Simulation summary

1. ordered In0.2Sc0.8N (R-3m): r2SCAN lowest Γ-point phonon frequency excluding acoustic modes (imaginary reported as negative) 101.8 1/cm
2. Bi2SeTe2, nanosheet: HSE06 EA 4.53 eV
3. cubic rubidium hexafluorosilicate, +1% uniaxial strain along [001]: PBE (remark: doubtful) hole conductivity effective mass (directional harmonic mean) 7.888 m_0
4. Cr3HfN4 (Pm-3m): PBEsol (remark: not the ground state; without LO-TO splitting) highest phonon wavenumber at q = 0 (without LO–TO splitting) 628 1/cm
5. tin(II) bromide iodide (P4/nmm): PBE0 computed minimum direct band gap 3.032 eV
6. nickel diarsenide (C2/c): PET-OMat-S (machine-learned potential) formation energy -0.12 eV atom⁻¹
7. PbSnGe2 (P-4m2), -1% biaxial strain in the (110) plane: PBEsol lattice strain perpendicular to the (110) planes 0.993 %
8. Li4CaSe2I2 (P4/mmm): LAK computed minimum direct band gap 2.909 eV
9. Zr3S4Se2 (P-3m1): rVV10 formation energy -1.57 eV atom⁻¹
10. Be3CaO4 (I-42m): r²SCAN+rVV10 lowest Γ-point phonon frequency excluding acoustic modes (imaginary reported as negative) 263.2 1/cm
11. MnNBr (P-6m2), at 2 GPa: rVV10 (remark: not the ground state) mean atomic volume 18.0 Å3/atom
12. ordered Sn0.1Si0.4Ge0.5 (Cm), +4.5% uniaxial strain along [001]: LDA computed bandgap 0.15 eV